## MgPt2Ga [I4/mmm, no. 139]
DFT-HSE06 results
lowest optical phonon at the zone centre (negative if imaginary): 63.78 cm⁻¹

## IrAgCu2 [P4/mmm, no. 123]
PET-OMat-S (machine-learned potential) results
lowest optical phonon at the zone centre (negative if imaginary): 83.66 cm⁻¹

## Pt3Pb [Pm-3m, no. 221], cell parameters taken from Pt3Al
DFT-r2SCAN results
lowest optical phonon at the zone centre (negative if imaginary): 126.8 cm⁻¹

## trilayer nickelate La-438
MACE-MPA-0 (machine-learned potential) results
lowest optical phonon at the zone centre (negative if imaginary): -73.20 cm⁻¹

## KLaBaF6 [P-6, no. 174], cell parameters taken from KLaPbF6
PET-MAD-S 1.6 (machine-learned potential) results
lowest optical phonon at the zone centre (negative if imaginary): 54.26 cm⁻¹

## BeO (beryllium monoxide) [P42/mnm, no. 136], uniaxial strain ∥ [110]: +1%
DFT-r2SCAN results
lowest optical phonon at the zone centre (negative if imaginary): 190.7 cm⁻¹

## SrCaAl [P4/nmm, no. 129]
HSEsol results
lowest optical phonon at the zone centre (negative if imaginary): 75.49 cm⁻¹

## HfPt [Pmma, no. 51]
PET-OMat-S (machine-learned potential) results
lowest optical phonon at the zone centre (negative if imaginary): 40.47 cm⁻¹

## Mg5CdPt4Au2 [I4/mmm, no. 139]
DFT-HSE06 results
lowest optical phonon at the zone centre (negative if imaginary): 60.46 cm⁻¹

## La2CaNi2 [Cmmm, no. 65]
DFT-PBEsol results
lowest optical phonon at the zone centre (negative if imaginary): 57.33 cm⁻¹
electron-phonon coupling constant λ: 0.555
electrons' mean free path at 300 K: 3.636 nm

## Ba4SrAu2S7O [Cm, no. 8], +1.5% isotropic strain within the (100) plane
DFT-PBEsol results
lowest optical phonon at the zone centre (negative if imaginary): 41.69 cm⁻¹

## Nb2Co3Cu [R-3m]
SevenNet-l3i5 (machine-learned potential) results
lowest optical phonon at the zone centre (negative if imaginary): 43.72 cm⁻¹

## Ga5As4Sb [I-4m2, no. 119]
DFT-PBEsol results
lowest optical phonon at the zone centre (negative if imaginary): 48.43 cm⁻¹

## PbBrI [R-3m, no. 166]
rVV10 results
lowest optical phonon at the zone centre (negative if imaginary): 19.67 cm⁻¹

## KLaO2 [P63/mmc, no. 194]
r²SCAN+D3(BJ)-ATM results
lowest optical phonon at the zone centre (negative if imaginary): 38.04 cm⁻¹
mean electronic relative permittivity: 3.475
long-wavelength refractive index (mean over directions): 1.864
birefringence (extraordinary less ordinary index): -0.194

## In7P6As [R3m, no. 160]
DFT-r2SCAN results
lowest optical phonon at the zone centre (negative if imaginary): 29.78 cm⁻¹
mean lattice thermal conductivity at 300 K: 35.00 W/(m K)
lattice thermal conductivity across the c axis at 300 K: 36.69 W/(m K)
lattice thermal conductivity along the c axis at 300 K: 31.63 W/(m K)
mean lattice thermal conductivity at 300 K with a single isotope of each element: 35.17 W/(m K)

## La3Bi6SbAs2 [C2/m, no. 12], -1% isotropic strain within the (010) plane
PET-OMat-S (machine-learned potential) results
remark: doubtful: it relaxed to a cell whose proportions differ from the given one's by over 8%
lowest optical phonon at the zone centre (negative if imaginary): 17.20 cm⁻¹

## rock-salt zirconium(IV) carbide [Fm-3m, no. 225], +2% axial strain along [111] at fixed cross-section
DFT-r2SCAN results
lowest optical phonon at the zone centre (negative if imaginary): 381.2 cm⁻¹

## PdNi2Sn4 [R-3m, no. 166]
MACE-MPA-0 (machine-learned potential) results
lowest optical phonon at the zone centre (negative if imaginary): 74.61 cm⁻¹

## Zr3S2Se4 [P-3m1, no. 164]
r²SCAN+rVV10 results
lowest optical phonon at the zone centre (negative if imaginary): 21.35 cm⁻¹

## In2PSb [R3m, no. 160]
DFT (LDA) results
lowest optical phonon at the zone centre (negative if imaginary): 40.19 cm⁻¹

## BiTeF [P3m1], +1.6% uniaxial strain along [11-20]
SevenNet-0+D3(BJ) (machine-learned potential) results
remark: doubtful: it relaxed to a cell whose proportions differ from the given one's by over 8%
lowest optical phonon at the zone centre (negative if imaginary): 79.77 cm⁻¹

## L12 PdCu3, under 4.5 GPa pressure
DFT-PBEsol results
lowest optical phonon at the zone centre (negative if imaginary): 159.8 cm⁻¹

## Cs2Na2SeTe [P4mm, no. 99]
DFT-r2SCAN results
lowest optical phonon at the zone centre (negative if imaginary): 44.00 cm⁻¹
mean electronic relative permittivity: 3.858
long-wavelength refractive index (mean over directions): 1.964
birefringence (extraordinary less ordinary index): -0.017